Calculated properties

| Formula | System | Method | Remark | Result |
|---|---|---|---|---|
| an O vacancy near the interface of amorphous Hf0.5Zr0.5O2 on amorphous SiO2 | 5.4 Å into the amorphous SiO2 from interface 1, total charge 0, reaction: Si-Si + H2 → Si-H + H-Si | r2SCAN | one path at one site in one model; the products have a lower arrangement; not checked against measurements | backward barrier 1.74 eV; energy of the final state relative to the initial state 1.55 eV |
| a Si dangling bond (backed by two Si and one Ge) near the interface of HfO2/SiO2 on Si0.75Ge0.25(001) strained to Si | 0.4 Å into the Si0.75Ge0.25 from interface 1, the upper (001) face of Si0.75Ge0.25 against SiO2, total charge -1, reaction: Si-H → H in one of that atom's back bonds | r2SCAN | one path at one site in one model; the bonds that change differ from those named; the same calculation in HSE06 missed its lab check | backward barrier 0.32 eV |
| missing O atom near the interface of SiO₂ on a relaxed Si₀.₅Ge₀.₅(001) substrate | 0.1 Å into the Si0.5Ge0.5 from interface 1, total charge 0, reaction: Si-Si + H2 → Si-H + H-Si | RPBE | one path at one site in one model; not checked against measurements | backward barrier 1.61 eV |
| H-terminated Si(100)-(2×1) (one H per dimer atom) | etch step H2O2(g) → H2O (near the surface, with no covalent bond to it) + O (on the site's neighbour Si and a further Si), with the surface's Si-Si parted (the first reaction of H2O2 near the Si-Si back bond of (*Si)2(*SiH)SiH; biaxially strained by -2%), periodic slab with a lateral area of 1.14 nm² | HSE06-D3(BJ)//r2SCAN+rVV10 | r2SCAN+rVV10 missed its lab check on barriers; a structure isn't fully relaxed; another bond may react more easily | backward barrier 3.05 eV |
| Si0.5Ge0.5(100)-(2×1), with one F on each dimer atom | etch step F(g) → F (on the site's own Si), with the surface's Si-Si parted (the first reaction of F• near the Si-Ge dimer bond of (*GeF)(*Si)2SiF), at a site where one Si atom starts bonded to F at 1.59, Si at 2.35, Si at 2.36, Ge at 2.47 Å, 1.22 nm² cell | HSE06-D3(BJ)//r2SCAN+rVV10 | this method missed its lab check on barriers; a barrierless path may exist; a lower path may exist; another bond may react more easily; its electronic state is in doubt; one random arrangement of the alloy; semilocal DFT tends to lower or remove radicals' barriers; the etchant has already bound at the start; the saddle covers only part of the step; the saddle may be that of another motion | barrier height for the reverse reaction 1.04 eV |
| bare Ge(100)-p(2×2), buckled-dimer reconstruction | reaction Ti(NMe2)4 → Ti(NMe2)3* + NMe2* (dissociative adsorption), 1.28 nm² slab cell | RPBE//r2SCAN+rVV10 | r2SCAN+rVV10 missed its lab check on barriers; a higher saddle may lie on the way; the saddle covers only a later part of the step; the saddle covers only part of the step | reverse activation barrier Ea(rev) 0.37 eV |
| bare tetragonal SrTiO3(001), SrO-ended | etch step SF4(g) → F (on 2 Sr) + F (on 3 Sr and 1 Ti) + SF2 (on 2 O and 2 Sr), with the surface's Ti-O, Sr-O and Sr-O parted (SF4 breaking its S-F bond), 1.21 nm² cell | RPBE//r2SCAN+rVV10 | not checked against measurements; the path starts from an adduct; the saddle covers only a later part of the step; the saddle covers only part of the step | barrier height for the reverse reaction 2.01 eV |
| threefold-coordinated Si atom with one dangling bond and three Si neighbours, near the interface between SiO₂ and Si(001) (model no. 3) | 0.8 Å into the Si from interface 2, total charge 0, reaction: Si• + HF → Si-F + H | r2SCAN | one path at one site in one model; the released atom ends up bonded, not free; the products have a lower arrangement; not checked against measurements | backward barrier 1.41 eV; energy of the final state relative to the initial state -0.37 eV |